Zr3Sn2C2(0001) (P-3m1, trigonal) by PET-MAD → transition-state energy for splitting H2 by a learned potential, which relaxed the structures 0.58 eV, adsorption energy of whole H2 by a learned potential, which relaxed the structures -0.19 eV, energy of H2's fragments side by side by a learned potential, which relaxed the structures -0.22 eV
LaAlI (P-3m1, trigonal), species: O2 by vdW-DF-cx → energy given off on taking up O2 12.12 eV per molecule, mass that the first step takes up as O2 1.4 %
Pt3Bi2Se2 (I213, cubic) by r2SCAN → net magnetic moment 0.00 μB per atom
NaInSi2O6 pyroxene(110) by r²SCAN+rVV10 → surface energy 1.15 J/m²
NbCuGa2 (P4/mmm, tetragonal) by PBE → volume 15.1 Å³ per atom
Tb5Ni2In (Cmmm, orthorhombic) by r2SCAN → density 8.40 g/cm³, energy above competing phases 79 meV/atom, states at Fermi level 0.81 per eV per atom
Pt/Ru(0001), 160 °C, 100 Pa by VASP (RPBE) (remark: counted from water less hydrogen) → energy of adsorbed O 1.92 eV
PdCu4(100) (P42/m, tetragonal) by PBE → surface energy 1.59 J/m²
GaSe grown at 900 °C (anion share 0.8) with Zn at a doping level of 10^18 cm⁻³ by VASP (PBEsol) → log10 of the holes per cm³ 17.54, log10 of the compensating charge per cm³ 17.38, log10 of the solubility per cm³ 18.98, supersaturation -0.271 eV
CaCr4Al8 (I4/mmm, tetragonal), interstitial H (H_i) by r2SCAN → binding energy of one added H atom -0.02 eV, volume that one added H atom takes up -0.4 Å³, change of the cell's net moment with one H atom added 0.00 μB
Zr2PTe2 (P-3m1) by r2SCAN → formation energy -1.28 eV per atom
SnSe grown at 360 °C (anion share 1) with Na at a doping level of 10^18.33 cm⁻³ by VASP (PBEsol) → log10 of the holes per cm³ 19.72, log10 of the solubility per cm³ 20.43, supersaturation -0.417 eV
beta-Li3N (P63/mmc), compare: structure by PBEsol against the same structure → energy in PBEsol above the lower structure in its try's report 0.0 meV per atom
NiAs-type PtBi(10-10) by PBE → surface energy 0.57 J/m²
Cs3TaS4 (I-43m, cubic) by HSE06 → theoretical least direct gap 3.68 eV
CsPt4Ge4 (I4/m, tetragonal) by PBE → net magnetic moment 0.00 μB per atom